Simulation summary

optB88-vdW//rev-vdW-DF2 run on surface reaction cyclo[CCHCHCHCHCH](ads) → cyclo[CCCHCHCHCH](ads) + H(ads) on Mo(321) (remark: the same calculation in rev-vdW-DF2 missed its lab check) finished: transition-state energy relative to the adsorbed reactant = 0.56 eV
optB88-vdW//rev-vdW-DF2 run on surface reaction PF2_ads → PF_ads + F_ads on single-crystal Ru(0001) (remark: the same calculation in rev-vdW-DF2 missed its lab check) finished: transition-state energy relative to the adsorbed reactant = 0.62 eV